Computed values

| Formula | Case | Method | Remark | Result |
|---|---|---|---|---|
| vacant O site near the boundary between non-crystalline SiO2 and non-crystalline InGaZnO4 | 0.3 Å into the amorphous SiO2 from interface 1, total charge 0, reaction: the O vacancy + H2 → 2 H on its cations | DFT (r2SCAN) | one path at one site in one model; may include a change elsewhere in the stack; not checked against measurements | IS energy referenced to the separated reactants, neutral site and gas-phase H2 0.38 eV; transition-state energy relative to the isolated neutral site and gas-phase H2 1.67 eV; energy of the final state with respect to the neutral site plus free H2 -0.52 eV |
| regular network Ga-O bond near the interface of a-In3GaZn2O8 with an a-Al2O3 overlayer | 0.4 Å into the amorphous Al2O3 from interface 1, total charge 0, reaction: Ga-O + H2 → Ga-H + H-O | RPBE | one path at one site in one model; not checked against measurements | IS energy referenced to the separated reactants, neutral site and gas-phase H2 0.73 eV; transition-state energy relative to the isolated neutral site and gas-phase H2 2.22 eV; energy of the final state with respect to the neutral site plus free H2 2.16 eV |
| regular network In-O bond near the interface of a-InGaZn4O7 with an a-Al2O3 overlayer | 2.0 Å into the amorphous InGaZn4O7 from interface 2, total charge 0, reaction: In-O + H2 → In-H + H-O | HISS | one path at one site in one model; not checked against measurements | IS energy referenced to the separated reactants, neutral site and gas-phase H2 0.57 eV; transition-state energy relative to the isolated neutral site and gas-phase H2 1.22 eV; energy of the final state with respect to the neutral site plus free H2 0.48 eV |
| vacant O site near the boundary between non-crystalline Al2O3 and non-crystalline InGaZnO4 | 6.4 Å into the amorphous InGaZnO4 from interface 1, total charge 0, reaction: the O vacancy + H2 → 2 H on its cations | DFT (r2SCAN) | one path at one site in one model; an end point may not be fully relaxed; not checked against measurements | IS energy referenced to the separated reactants, neutral site and gas-phase H2 0.44 eV |
| O vacancy near the interfaces of HfO2 over SiO2 on Si(110) | 0.3 Å into the amorphous SiO2 from interface 1, the upper (110) face of Si against SiO2, total charge 0, reaction: Si-Si + H2 → Si-H + H-Si | RPBE | one path at one site in one model; not checked against measurements | IS energy referenced to the separated reactants, neutral site and gas-phase H2 0.29 eV; transition-state energy relative to the isolated neutral site and gas-phase H2 1.55 eV; energy of the final state with respect to the neutral site plus free H2 -0.55 eV |
| near-interface V_O for SiO2 on the polar c-plane faces of 4H-SiC | 0.9 Å into the amorphous SiO2 from interface 1, the Si face, (0001), of 4H-SiC against SiO2, total charge 0, reaction: Si-Si + H2 → Si-H + H-Si | DFT (r2SCAN) | one path at one site in one model; may include a change elsewhere in the stack; not checked against measurements | IS energy referenced to the separated reactants, neutral site and gas-phase H2 0.79 eV; transition-state energy relative to the isolated neutral site and gas-phase H2 2.25 eV; energy of the final state with respect to the neutral site plus free H2 -0.07 eV |
| vacant O site near the boundary between non-crystalline Al2O3 and non-crystalline InGa3Zn2O8 | 1.3 Å into the amorphous Al2O3 from interface 2, total charge 0, reaction: the O vacancy + H2 → 2 H on its cations | DFT (r2SCAN) | one path at one site in one model; not checked against measurements | IS energy referenced to the separated reactants, neutral site and gas-phase H2 1.04 eV; transition-state energy relative to the isolated neutral site and gas-phase H2 1.24 eV; energy of the final state with respect to the neutral site plus free H2 -0.35 eV |
| regular Si-N bond near the interface of nitrided SiO2 on Si(001) | 1.5 Å into the amorphous SiO2 from interface 1, total charge 0, reaction: Si-N + H2 → Si-H + H-N | r2SCAN+rVV10 | one path at one site in one model; may include a change elsewhere in the stack; the reactants have a lower arrangement; not checked against measurements | IS energy referenced to the separated reactants, neutral site and gas-phase H2 0.31 eV |